formula; space group; theory; remark; result
TiAg; Fd-3m; HSE12s; -; "electronic DOS in a window of about ±0.4 eV centered on the Fermi energy 0.580 states/eV per atom; spin polarization near the Fermi level 21.26 %; highest spin moment of any atom 1.641 μ_B"
NaAlS2; P-3m1; PBEsol+D3(BJ); -; "hole effective mass mh* harmonically averaged over directions 0.800 m_e; G_Hill 45.78 GPa; Young's modulus (Voigt–Reuss–Hill average) 112.1 GPa; second-order elastic constant C11 151.0 GPa; second-order elastic constant C12 43.40 GPa"
Ag4SeF2; P2/m, no. 10; PBEsol; -; "electronic DOS in a window of about ±0.2 eV centered on the Fermi energy 0.139 states/eV per atom; energy relative to the I4/mmm phase -112.0 meV per atom"
SrBi2TiO6; R3, no. 146; SevenNet-0 (machine-learned potential); -; heat of formation -2.13 eV/atom
HfNbTe4; P-3m1, no. 164; r2SCAN+rVV10; -; heat of formation -0.72 eV/atom
MnNiTe2O8; P-3m1, no. 164; MS2; -; highest spin moment of any atom 2.664 μ_B
NaCu2VSe4; P-42m; HSE06; -; "lattice constant a 5.640 Å; unit cell dimension c 7.155 Å; crystal density 3.771 g cm⁻³; ⟨dNN⟩ 2.407 Å"
MoCo3; P-6m2, no. 187; HSE06; doubtful: it relaxed to a cell whose proportions differ from the given one's by over 8%; magnetization M 1.46 Bohr magnetons per atom
TiAlO3; Pnma, no. 62; PBEsol; -; magnetization M 0.20 Bohr magnetons per atom
H8TiAs2F6; P-3m1, no. 164; r2SCAN+D3(BJ); -; heat of formation -1.39 eV/atom
ordered Hf0.25Zr0.5Ti0.25O2; I4/mmm, no. 139; MACE-MPA-0 (machine-learned potential); -; atomic volume 10.8 Å³ per atom
Al5Sb3Se3; Pmm2, no. 25; HLE17; -; hole effective mass mh* harmonically averaged over directions 0.327 m_e